Calculated properties

binary-encounter-Bethe (BEB) theory on G0W0 levels//ωB97X-D3(BJ) gives gaseous SiH3SiH (name: silylsilylene) (remark: not checked against measurements) a total electron-impact ionization cross section at 70 eV of 9.30 Å², a total electron-impact ionization cross section at 100 eV of 8.42 Å², a total electron-impact ionization cross section at 200 eV of 6.02 Å², a total electron-impact ionization cross section at 500 eV of 3.26 Å² and a total electron-impact ionization cross section at 1000 eV of 1.91 Å².
binary-encounter-Bethe (BEB) theory on G0W0 levels//ωB97X-D3(BJ) gives gaseous Hf(vinyl)4 (name: tetravinylhafnium) (remark: not checked against measurements) a total electron-impact ionization cross section at 70 eV of 26.9 Å², a total electron-impact ionization cross section at 100 eV of 25.8 Å², a total electron-impact ionization cross section at 200 eV of 20.0 Å², a total electron-impact ionization cross section at 500 eV of 11.5 Å² and a total electron-impact ionization cross section at 1000 eV of 6.95 Å².
binary-encounter-Bethe (BEB) theory on G0W0 levels//ωB97X-D3(BJ) predicts that gaseous TiH2F (name: fluorodihydridotitanium) (remark: not checked against measurements; an electronic state is unsure) has a total electron-impact ionization cross section at 70 eV of 5.81 Å², a total electron-impact ionization cross section at 100 eV of 5.83 Å², a total electron-impact ionization cross section at 200 eV of 4.92 Å², a total electron-impact ionization cross section at 500 eV of 3.06 Å² and a total electron-impact ionization cross section at 1000 eV of 1.90 Å².
binary-encounter-Bethe (BEB) theory on G0W0 levels//ωB97X-D3(BJ) gives gaseous WHCl3 (name: trichlorohydridotungsten) (remark: not checked against measurements) a total electron-impact ionization cross section at 70 eV of 15.8 Å², a total electron-impact ionization cross section at 100 eV of 15.1 Å², a total electron-impact ionization cross section at 200 eV of 11.7 Å², a total electron-impact ionization cross section at 500 eV of 6.72 Å² and a total electron-impact ionization cross section at 1000 eV of 4.04 Å².
binary-encounter-Bethe (BEB) theory on Hartree-Fock orbitals with an ωB97M-V threshold predicts that gaseous BH(iPr)2 (name: diisopropylborane) (remark: not checked against measurements) has a total electron-impact ionization cross section at 70 eV of 18.4 Å², a total electron-impact ionization cross section at 100 eV of 17.9 Å², a total electron-impact ionization cross section at 200 eV of 14.1 Å², a total electron-impact ionization cross section at 500 eV of 8.21 Å² and a total electron-impact ionization cross section at 1000 eV of 4.96 Å².
binary-encounter-Bethe (BEB) theory on G0W0 levels//ωB97X-D3(BJ) predicts that gaseous IrCl2Br (name: bromodichloroiridium) (remark: not checked against measurements) has a total electron-impact ionization cross section at 70 eV of 17.2 Å², a total electron-impact ionization cross section at 100 eV of 16.4 Å², a total electron-impact ionization cross section at 200 eV of 12.8 Å², a total electron-impact ionization cross section at 500 eV of 7.37 Å² and a total electron-impact ionization cross section at 1000 eV of 4.43 Å².
binary-encounter-Bethe (BEB) theory on G0W0 levels//ωB97X-D3(BJ) gives gaseous Ga(SiMe3)Cl2 (name: dichloro(trimethylsilyl)gallium) (remark: not checked against measurements) a total electron-impact ionization cross section at 70 eV of 22.6 Å², a total electron-impact ionization cross section at 100 eV of 21.6 Å², a total electron-impact ionization cross section at 200 eV of 16.9 Å², a total electron-impact ionization cross section at 500 eV of 9.97 Å² and a total electron-impact ionization cross section at 1000 eV of 6.10 Å².
binary-encounter-Bethe (BEB) theory on G0W0 levels//ωB97X-D3(BJ) predicts that gaseous InMe2(OAc) (name: (acetato)dimethylindium) (remark: not checked against measurements) has a total electron-impact ionization cross section at 70 eV of 18.6 Å², a total electron-impact ionization cross section at 100 eV of 18.5 Å², a total electron-impact ionization cross section at 200 eV of 15.2 Å², a total electron-impact ionization cross section at 500 eV of 9.29 Å² and a total electron-impact ionization cross section at 1000 eV of 5.73 Å².
binary-encounter-Bethe (BEB) theory on G0W0 levels//ωB97X-D3(BJ) gives gaseous Rh(O)H2 (name: dihydridooxorhodium) (remark: not checked against measurements) a total electron-impact ionization cross section at 70 eV of 8.24 Å², a total electron-impact ionization cross section at 100 eV of 8.23 Å², a total electron-impact ionization cross section at 200 eV of 6.89 Å², a total electron-impact ionization cross section at 500 eV of 4.24 Å² and a total electron-impact ionization cross section at 1000 eV of 2.62 Å².